Compound & Space group & Method & K$_0$ [GPa] \\
\hline
orthorhombic GaAl$_5$Sb$_6$ & C222, No. 21 & PBEsol & 54 \\
monoclinic Na$_2$LiAgBe$_4$Sb$_4$ & C2/m, No. 12 & PBEsol & 40 \\
cubic Sr$_2$AuP & Fm-3m, No. 225 & r²SCAN & 49 \\
SnGe2SiO8 & C2/m & r²SCAN & 250 \\
LaTiAu2Ga & I-4m2 & HSE06 & 102 \\
tetragonal Ti$_2$NbBi & P4/mmm, No. 123 & HSE12s & 136 \\
CdPtAgAu5 & Immm & PBEsol & 167 \\
rhombohedral ordered ZnSn$_{0.5}$Si$_{0.5}$O$_3$ & R3, No. 146 & PBEsol & 217 \\
VPd2Zn & P4/mmm & HSE06 & 180 \\
tetragonal WCu$_2$Al & P4mm, No. 99 & PBEsol & 187 \\
trigonal MgCdZnO$_3$ & P3m1, No. 156 & PET-MAD-S 1.6 (machine-learned potential) & 121 \\
tetragonal HfRhPtZn & I-4m2, No. 119 & PBEsol & 205 \\
tetragonal WMnAl & I4mm, No. 107 & PBEsol & 222 \\
WMoPt2 & Pmmm & PBEsol & 314 \\
orthorhombic Zr$_2$Ru$_3$PtSi$_3$ & Amm2, No. 38 & PBEsol & 222 \\
orthorhombic TaIr$_2$ & Cmcm, No. 63 & PBEsol & 314 \\